Calculated properties

Calculations on Ni₃O₈ (space group R-3, #148) with HSE06 (remark: not the ground state) yield a D(E) averaged from about 0.4 eV below to about 0.4 eV above E_F of 0.160 states/eV per atom, a spin polarization near the Fermi level of 100 % and a highest spin magnetic moment among all atomic sites of 1.646 μ_B.
Calculations on Mg₂NaKAs₂ (space group P4mm, #99) with PBEsol+D3 yield a heat of formation of -0.72 eV per atom.
With r²SCAN+SOC, we obtain for Hg₃AuPt₂ (space group P4/mmm, #123) (at 3 GPa) a theoretical band gap E_g of 0.00 eV.
With B1WC, we obtain for cobalt phosphosulphide (space group Pmn2₁, #31) (+2% uniaxial strain along [100]) an average volume per atom of 13.1 A^3/atom.
Calculations on BiAsTe₃ (space group P2₁/m, #11) with PBEsol yield a speed of sound (shear waves, polycrystal) of 1.387 km/s and a Debye temperature from elastic constants of 145.3 K.
With r2SCAN, we obtain for Hg₃MgSSe₂Te (space group Cm, #8) (+2.4% biaxial strain in the (100) plane) an a of 8.668 Å, a cell parameter along the b axis of 8.917 Å, a c of 7.695 Å, a volumetric mass density of 6.538 g/cm³, an average distance from each atom to its closest neighbor of 2.605 Å and a shortest Te nearest-neighbour distance of 2.806 Å.
With r2SCAN, we obtain for Ca₃As₂P (space group P-62m, #189) (-0.75% uniaxial strain along [0001]) a theoretical minimum direct energy gap of 1.406 eV.
With HSE06, we obtain for LiNa₄I₅ (space group R-3m, #166) a theoretical band gap E_g of 4.73 eV.
With SevenNet-l3i5 (machine-learned potential), we obtain for Al₄InSb₅ (space group Cm, #8) an average volume per atom of 31.4 A^3/atom.
Calculations on Co₄LuY₃ (space group Cm, #8) with r2SCAN yield a lowest zone-centre optic mode frequency (negative when imaginary) of 81.00 cm-1.
With vdW-DF-cx, we obtain for IrCaSi₃ (space group I4mm, #107) an average volume per atom of 17.4 A^3/atom.
With r2SCAN, we obtain for KRbS₅ (space group Cm, #8) (at 1.5 GPa) a lowest zone-centre optic mode frequency (negative when imaginary) of 53.80 cm-1, a mean high-frequency relative permittivity of 3.796 and a mean long-wavelength refractive index of 1.948.
With BEEF-vdW, we obtain for K₂CsP (space group Fm-3m, #225) a B_0 of 14 GPa.
With r2SCAN, we obtain for ZnSn2 (space group C2/m) a heat of formation of 0.25 eV per atom.
With EAM (force field), we obtain for AgCu₂Au₃ (space group C2/m, #12) a B_0 of 147 GPa.
With PBEsol, we obtain for Al₂ZrSi (space group I-4m2, #119) an average volume per atom of 16.2 A^3/atom.